compound, space group, system, theory, remark, theoretical occupied-unoccupied gap [eV]
ZrSn4S2Se8, P3m1, "neutral Sn vacancy (site 3 of 4), 45-atom cell", DFT-LDA, doubtful: the result may owe much to the strain of another method's geometry, 0.000
monoclinic MgB7, "C2/m, monoclinic", "chlorine incorporated on the boron sublattice (site 1 of 5), on 1 of 56 sublattice sites", DFT-LDA, -, 0.191
stannite-type Cu2CdSnTe4, -, -, revPBE0, -, 1.285
orthorhombic SnSi11, "C222, orthorhombic", "neutral silicon monovacancy (site 4 of 5), supercell of 24 atoms", HLE16, -, 0.000